Simulation summary

rev-vdW-DF2 gives the reaction Rh(acac)(cod)* + O* → Rh(cyclo[CH2CH2CHCHCH2CHCHCH])(acac)* + OH* on Rh(100) (acac: acetylacetonate, cod: 1,5-cyclooctadiene) (remark: this method missed its lab check) an activation barrier from the separately adsorbed reactants of 1.25 eV.